DFT results

* 4H-SiC(000-1) terminated by one H per top-layer C atom, after adsorption of 1.0 HCl nm⁻², 0.98 nm² supercell: r²SCAN+rVV10 (remark: a rebuilt layer, which a real surface needn't reach; on the hexagonally stacked one of this polytype's two terraces) mean atoms-in-molecules (AIM) charge by Bader partitioning for added Cl with Si coordination number 1 -0.81 e, d(Cl-Si), mean for added Cl bonded to 1 Si 2.124 Å
* initially bare α-Al2O3(1-102), after adsorbing 4.1 HF per nm², 1.22 nm² cell: r²SCAN+rVV10 mean atoms-in-molecules (AIM) charge by Bader partitioning for added H with O coordination number 1 0.65 e, d(H-O), mean for added H bonded to 1 O 0.987 Å
* a rearranged form of bare monoclinic ZrO2(001), after adsorbing 5.6 HBr per nm², 1.07 nm² cell: r²SCAN+rVV10 (remark: a rebuilt layer, which a real surface needn't reach) mean atoms-in-molecules (AIM) charge by Bader partitioning for added H with O coordination number 1 0.62 e, d(H-O), mean for added H bonded to 1 O 0.971 Å
* Ge(100)-(2×1) passivated with one H per dimer atom, in which 6.3 H/nm² have been swapped for Br, 1.28 nm² supercell: r²SCAN+rVV10 mean atoms-in-molecules (AIM) charge by Bader partitioning for added Br with Ge coordination number 1 -0.42 e, d(Br-Ge), mean for added Br bonded to 1 Ge 2.302 Å